DFT results

crystal & space group & functional & result \\
\hline
La4 Ru1 Si1 & C2/c, #15 & r²SCAN & elastic stiffness constant C$_{46}$ 1.7 GPa \\
Ba1 O8 Pt1 S2 & C2/m, #12 & r²SCAN & elastic stiffness constant C$_{11}$ 21.9 GPa; elastic stiffness constant C$_{12}$ 19.3 GPa; elastic stiffness constant C$_{13}$ 18.6 GPa; elastic stiffness constant C$_{22}$ 156 GPa; elastic stiffness constant C$_{23}$ 43.1 GPa; elastic stiffness constant C$_{33}$ 49.4 GPa \\
Al1 Ca1 Pt2 Sc1 & I$\bar{4}$m2, #119 & r²SCAN & elastic stiffness constant C$_{11}$ 124 GPa; elastic stiffness constant C$_{12}$ 86.0 GPa; elastic stiffness constant C$_{13}$ 85.1 GPa; elastic stiffness constant C$_{33}$ 177 GPa; elastic stiffness constant C$_{44}$ 21.2 GPa; elastic stiffness constant C$_{66}$ 51.3 GPa \\
Al3 Ga8 Sr3 & Immm, #71 & r²SCAN & elastic stiffness constant C$_{44}$ 12.8 GPa; elastic stiffness constant C$_{55}$ 41.4 GPa; elastic stiffness constant C$_{66}$ 34.3 GPa \\
Cu2 La1 O2 Se2 Y1 & P4mm, #99 & r²SCAN & elastic stiffness constant C$_{11}$ 178 GPa; elastic stiffness constant C$_{12}$ 48.2 GPa; elastic stiffness constant C$_{13}$ 58.2 GPa; elastic stiffness constant C$_{33}$ 106 GPa; elastic stiffness constant C$_{44}$ 18.6 GPa; elastic stiffness constant C$_{66}$ 45.5 GPa \\
S4 Sr2 V1 & Pnn2, #34 & r²SCAN+rVV10 & elastic stiffness constant C$_{11}$ 62.3 GPa; elastic stiffness constant C$_{12}$ 28.2 GPa; elastic stiffness constant C$_{13}$ 36.7 GPa; elastic stiffness constant C$_{22}$ 52.6 GPa; elastic stiffness constant C$_{23}$ 19.2 GPa; elastic stiffness constant C$_{33}$ 84.2 GPa \\
C$_{12}$H$_{14}$N$_2$O$_6$P$_2$Zn & P$\bar{1}$, #2 & r²SCAN+rVV10 & elastic stiffness constant C$_{45}$ 3.1 GPa; elastic stiffness constant C$_{46}$ -4.6 GPa; elastic stiffness constant C$_{56}$ -0.1 GPa \\
MgPdCuGa & F-43m & r²SCAN & elastic stiffness constant C$_{11}$ 138 GPa; elastic stiffness constant C$_{12}$ 110 GPa; elastic stiffness constant C$_{44}$ 68.6 GPa \\
Ge1 Rh1 Se1 & P2$_1$, #4 & r²SCAN & elastic stiffness constant C$_{44}$ 69.5 GPa; elastic stiffness constant C$_{55}$ 67.6 GPa; elastic stiffness constant C$_{66}$ 83.0 GPa; elastic stiffness constant C$_{15}$ 12.3 GPa; elastic stiffness constant C$_{25}$ -16.5 GPa; elastic stiffness constant C$_{35}$ -24.5 GPa \\
N2 Sr3 & R$\bar{3}$, #148 & r²SCAN & elastic stiffness constant C$_{11}$ 95.0 GPa; elastic stiffness constant C$_{12}$ 38.3 GPa; elastic stiffness constant C$_{13}$ 25.8 GPa; elastic stiffness constant C$_{33}$ 65.7 GPa; elastic stiffness constant C$_{44}$ 20.2 GPa; elastic stiffness constant C$_{14}$ 1.3 GPa \\
Ag3 O12 Sr1 Ti4 & Im$\bar{3}$, #204 & r²SCAN & elastic stiffness constant C$_{11}$ 368 GPa; elastic stiffness constant C$_{12}$ 127 GPa; elastic stiffness constant C$_{44}$ 103 GPa \\
Sc3Pd2Cu & P4/mmm & r²SCAN & elastic stiffness constant C$_{11}$ 164 GPa; elastic stiffness constant C$_{12}$ 86.5 GPa; elastic stiffness constant C$_{13}$ 85.0 GPa; elastic stiffness constant C$_{33}$ 167 GPa; elastic stiffness constant C$_{44}$ 45.7 GPa; elastic stiffness constant C$_{66}$ 49.6 GPa \\
Ir2 Rh1 & Immm, #71 & r²SCAN & elastic stiffness constant C$_{44}$ 252 GPa; elastic stiffness constant C$_{55}$ 168 GPa; elastic stiffness constant C$_{66}$ 254 GPa \\
Nb3 P1 & P4$_2$/n, #86 & r²SCAN & elastic stiffness constant C$_{11}$ 277 GPa; elastic stiffness constant C$_{12}$ 184 GPa; elastic stiffness constant C$_{13}$ 158 GPa; elastic stiffness constant C$_{33}$ 281 GPa; elastic stiffness constant C$_{44}$ 87.3 GPa; elastic stiffness constant C$_{66}$ 122 GPa \\
La2Pd2SbAs & P-6m2 & r²SCAN & elastic stiffness constant C$_{11}$ 160 GPa; elastic stiffness constant C$_{12}$ 94.7 GPa; elastic stiffness constant C$_{13}$ 54.7 GPa; elastic stiffness constant C$_{33}$ 110 GPa; elastic stiffness constant C$_{44}$ 34.1 GPa \\
Ag1 Sb1 Sr1 Te3 & P2$_1$/m, #11 & r²SCAN+rVV10 & elastic stiffness constant C$_{46}$ -0.4 GPa \\